Calculated properties

Compound; Symmetry; Case; Theory; Result
Ga5 Hf4 Zn2; P2/m; -; SevenNet-l3i5 (machine-learned potential); lowest zone-center optical phonon frequency (negative if imaginary) 57.84 cm-1
As1 Cl1 Sr2; R-3m; -; GLLB-SC; conduction-band effective mass 0.51 m_e
Cs1 F6 Tc1; R-3m; +3% (0001) biaxial strain; DFT-PBEsol; "strain energy 1.093 meV atom⁻¹; mean in-plane stress (negative in compression) 0.565 GPa"
Ba1 O9 Sr2 Ti3; P-3m1; +0.8% (0001) biaxial strain; mBJ; conduction-band effective mass 0.83 m_e
As1 C2 Pb1 V4; P-6m2; using the V4GaC2As cell parameters; DFT-PBEsol; theoretical band gap Eg 0.00 eV
Al3 Au1 Hf3 Rh2; P-62m; -; DFT-r2SCAN; "mass density 10.94 g/cm3; ⟨dNN⟩ 2.679 Å; lattice constant a 7.249 Å; lattice parameter c 3.400 Å; average distance from the Au site to its 6 nearest neighbors 2.603 Å"
Ge2Sn2TeSSe2; Cm; at 0.5 GPa; r²SCAN+rVV10; atomic volume 25.7 Å³ per atom
Hg5 Mg1 S6; C222; -; DFT-PBEsol; incompressibility 59 GPa